Simulation summary

Formula & Space group & Case & Theory & Result \\
\hline
Al3 Co2 Ti3 & P-62m, #189 & neutral titanium monovacancy, 24-atom simulation cell & HISS & density of electronic states g(E) within roughly 0.4 eV on either side of the Fermi level 0.421 states/eV per atom \\
Au4 Cu1 Ga2 & Pbam, #55 & neutral gallium-on-copper antisite defect, 28-atom simulation cell & HISS & density of electronic states g(E) within roughly 0.4 eV on either side of the Fermi level 0.220 states/eV per atom \\
AgAl & C2/m & (100) surface, 8.2 Å film & r²SCAN+D3(BJ)+SOC & workfunction 4.41 eV \\
Al4 Cu1 Ni2 & I4/mmm, #139 & - & r2SCAN meta-GGA & density of electronic states g(E) within roughly 0.4 eV on either side of the Fermi level 0.385 states/eV per atom \\